compound; system; functional; remark; result
CCH₂CH₂CO(ads) → CCHCH₂CO(ads) + H(ads) on the Ru(0001) surface; -; optB88-vdW//rev-vdW-DF2; the same calculation in rev-vdW-DF2 missed its lab check; E_TS − E_IS, with the adsorbed reactant as initial state 0.60 eV
surface reaction Ta(NH₃)Cl(a) → Ta(NH₂)Cl(a) + H(a) on the N termination of ε-TaN(101̄1); -; RPBE//rev-vdW-DF2; -; E_TS − E_IS, with the adsorbed reactant as initial state 0.67 eV
dissociation of adsorbed CH₄ into adsorbed CH₃ and H on CH-precovered Ir(111) (7.8 CH per nm²); periodic surface cell of 1.03 square nanometres; r²SCAN+rVV10//rev-vdW-DF2; the same calculation in rev-vdW-DF2 missed its lab check on clean surfaces' barriers; "E_TS − E_IS, with the adsorbed reactant as initial state 0.97 eV; activation barrier for the back reaction starting from separately adsorbed products 0.83 eV; E_TS − E(gas-phase reactant) 0.78 eV; change in apparent activation energy relative to the clean surface, both measured from the gas phase 0.46 eV"
breakdown of CH₃N(C)CH₂CO already adsorbed on nickel (111) into CH₃N(C)CH₂* and CO*; -; r²SCAN+rVV10//rev-vdW-DF2; the same calculation in rev-vdW-DF2 missed its lab check; E_TS − E_IS, with the adsorbed reactant as initial state 0.86 eV
elementary step SiHCH₃* + * → SiCH₃* + H* on TaSi₂(101̄2) with Si termination; -; rev-vdW-DF2; "this method missed its lab check; the surface itself rearranges"; E_TS − E_IS, with the adsorbed reactant as initial state 0.10 eV
CFO(ads) → CO(ads) + F(ads) on the Mo(110) surface; -; rev-vdW-DF2; this method missed its lab check; E_TS − E_IS, with the adsorbed reactant as initial state 0.18 eV
elementary step Mo(OH)* → Mo* + OH* on the Si-terminated Mo₅Si₃(110) slab; -; optB88-vdW//rev-vdW-DF2; "the same calculation in rev-vdW-DF2 missed its lab check; an earlier saddle may be higher"; E_TS − E_IS, with the adsorbed reactant as initial state 0.92 eV
the reaction cyclo[CH(SiCl)CHCHCHCH]* → cyclo[CH(Si)CHCHCHCH]* + Cl* on Si-terminated tetragonal MoSi2(112); -; r²SCAN+rVV10//rev-vdW-DF2; "the same calculation in rev-vdW-DF2 missed its lab check; the surface itself rearranges"; E_TS − E_IS, with the adsorbed reactant as initial state 0.48 eV